First-principles data

In2GaPSb2 (P3m1), using the In2GaAsSb2 cell parameters
functional: DFT-PBE
G_Hill: 23.42 GPa
Young's modulus (Voigt–Reuss–Hill average): 58.07 GPa
elastic modulus C11: 70.26 GPa
elastic modulus C12: 22.49 GPa
elastic modulus C13: 17.23 GPa
elastic modulus C33: 80.34 GPa